3C-SiC [F-43m]
functional: DFT-r2SCAN
crystallographic density D$_{x}$: 3.22 g/cm³
cohesive energy of the solid: 6.44 eV atom⁻¹
experiment: density 3.21 g/cm³ (β, cubic, theoretical), cohesive energy 6.34 eV per atom (β (cubic))

TiNb$_{7}$Ga$_{24}$ [P4/mmm]
functional: DFT-r2SCAN
crystallographic density D$_{x}$: 7.87 g/cm³
energy above the convex hull of competing phases: -2 meV atom⁻¹
cohesive energy of the solid: 4.04 eV atom⁻¹
DOS at the Fermi level: 0.17 per eV per atom

La4N3 [C2/m]
functional: r²SCAN+rVV10
crystallographic density D$_{x}$: 6.69 g/cm³
energy above the convex hull of competing phases: 25 meV atom⁻¹
cohesive energy of the solid: 5.83 eV atom⁻¹
DOS at the Fermi level: 0.45 per eV per atom

Cu3MgNi4V16O48 [C2]
functional: DFT-HSE06
crystallographic density D$_{x}$: 3.54 g/cm³
energy above the convex hull of competing phases: 6 meV atom⁻¹